Computed values

At the r2SCAN+D3(BJ) level, the (110) surface of BaVS3 (C2221) (22.9 Å film) shows a maximum local spin moment of 1.040 μB. According to HSE06@PBE, a neutral oxygen vacancy (V_O) (4-fold site) in lithium metasilicate (Cmc21) (36-atom cell) has a calculated largest spacing between adjacent energy levels near the Fermi level of 5.287 eV and a calculated energy of the lowest unoccupied state relative to the highest occupied state of 5.287 eV. At the r2SCAN meta-GGA level, Ca substituting for Ga in B2 CoGa (Pm-3m) (6.25% Ca) shows an a of 2.869 Å, an average of the 8 shortest interatomic distances from the doping site of 2.600 Å and a change in average atomic volume of 2.667 %. At the SevenNet-l3i5 (machine-learned potential) level, substitutional germanium (Ge_Fe) in fcc iron (1 in 27) shows an energy of substitution of -1.19 eV. At the SG4 level, an ultrathin sheet of Zr2Pt3Se10 (C2/m) (2 layers) shows an ionization potential (IP) of 5.13 eV. According to HSE06 hybrid DFT, titanium at the niobium position (Ti_Nb) (14-fold site) in Nb3N (Pnma) (1 in 24) has a mean density of states in a window of roughly ±0.4 eV centred on EF of 0.378 states/eV per atom. At the DFT (PBEsol) level, the (100) surface of NbFe4B2 (Cmmm) (5.0 Å film) shows a net magnetization of 0.77 μB per atom. According to BEEF-vdW, a (001) film of RuFeIr3 (about 10 Å thick (on the ordered crystal's own axes), with Pd for the outermost Ir) has a calculated bandgap energy of 0.00 eV. According to HISS, the (010) surface of Mg3ZnO4 (Cm) (6.6 Å film) has a calculated bandgap energy of 4.95 eV. According to optPBE-vdW, a neutral silver vacancy (V_Ag) (site 1 of 3) in Ag5Al (Pmmn) (24-atom cell, Al-rich) (remark: doubtful: it includes the strain energy of another functional's geometry) has a defect formation enthalpy ΔHf of 0.55 eV. At the DFT-LDA level, indium at the niobium position (In_Nb) in Nb3Te4 (P63/m) (1 in 18) shows a mean density of states in a window of roughly ±0.4 eV centred on EF of 0.479 states/eV per atom. According to PET-OMat-S+D3(BJ) (machine-learned potential), KAuBr3 (C2/m) has a lowest zone-center optical phonon frequency (negative if imaginary) of 27.97 1/cm. According to DFT (PBEsol), the (11-20) surface of GaAl2N2P (P3m1) (6.7 Å film) has an ionization potential (IP) of 5.07 eV. According to HSE06 hybrid DFT, a scheelite calcium tungstate(101) slab (14.2 Å film) has a calculated bandgap energy of 5.66 eV. According to SevenNet-l3i5 (machine-learned potential), Na4MgSiGeSe6 (P1) has a K0 of 26 GPa. At the HSE06 hybrid DFT level, a neutral molybdenum-on-ruthenium antisite defect (Mo_Ru) in Mo3Ru (Pm-3n) (32-atom cell, Ru-rich) (remark: doubtful: it includes the strain energy of another functional's geometry) shows a defect formation enthalpy ΔHf of -0.08 eV. According to r2SCAN+D3(BJ), As substituting for S (site 2 of 10) in Hf2Zr2VS10 (P3m1) (1 in 30) (remark: doubtful: the moment doesn't fit the electron count, so bands are partly filled on this k-mesh) has a total magnetization of the cell of 3.373 μB and a maximum local spin moment of 1.344 μB. According to HSE06+D3(BJ), indium at the tellurium position (In_Te) in hexagonal gallium telluride (P63/mmc) (1 in 16) has an energy of substitution of 2.62 eV. At the DFT (PBEsol) level, a L21 UNi2In(110) slab (6.8 Å film) shows a mean density of states in a window of roughly ±0.2 eV centred on EF of 1.810 states/eV per atom, a spin polarisation in the vicinity of the Fermi level of 60.07 % and a maximum local spin moment of 1.981 μB. At the HISS level, a neutral silver vacancy (V_Ag) in Ca3PdAg2 (P4/mmm) (24-atom cell) shows a mean density of states in a window of roughly ±0.4 eV centred on EF of 0.448 states/eV per atom. At the DFT-LDA level, ordered Mg0.5Cd0.25Hg0.25Se (P3m1) shows a harmonic average of the effective mass of holes over crystal directions of 0.139 m_e. According to r2SCAN meta-GGA, a neutral U vacancy in UPdGa (P31m) (27-atom cell) has a mean density of states in a window of roughly ±0.4 eV centred on EF of 0.972 states/eV per atom, a spin polarisation in the vicinity of the Fermi level of 46.21 %, a total magnetization of the cell of 19.93 μB and a maximum local spin moment of 2.408 μB. At the r2SCAN+rVV10 level, an ultrathin sheet of ZrOTe (P4/nmm) (2 layers) shows a harmonic average of the effective mass of holes over crystal directions of 0.326 m_e. According to WC, a MgNiSi(100) slab (P4/nmm) (3.8 Å film) has a mean density of states in a window of roughly ±0.2 eV centred on EF of 0.687 states/eV per atom.